- low quartz (silicon(IV) oxide), Al–Sn defect pair (AlSi–SnSi), N↑ − N↓ equivalent to 2 μB at q = +1 and 1 μB at q = 0, higher-lying local minimum at q = 0: HISS + one-dimensional multiphonon theory with HSE06 coupling (remark: from an extrapolated curve; such values missed their lab check badly, and real capture can be far faster) hole-capture cross section of the 0 charge state at 300 K, direct multiphonon process 2.8e-16 cm²
- hafnium(IV) oxide in #29, Sc–Zr defect pair (ScHf–ZrHf), charge 0, spin 1/2, about C1 symmetry, nucleus: Hf with 7 O at 2.02 to 2.25 Å, 2.25 Å from the atom with the most spin: DD-PBE0 on HSE06 geometries (remark: the electron may be partly the host's own; the isotropic part lacks core polarization) ¹⁷⁷Hf Fermi contact hyperfine interaction -14.6 MHz, ¹⁷⁷Hf anisotropic hyperfine parameter b (A∥ = a + 2b) -0.69 MHz